{"formula": "Ru2Zr(10-10) surface", "sg": "P6_3/mmc, no. 194", "xc": "DFT-r2SCAN", "WF [eV]": 3.83}
{"formula": "Ag2Ba(10-12) surface", "sg": "P6/mmm, no. 191", "xc": "DFT-r2SCAN", "WF [eV]": 2.67}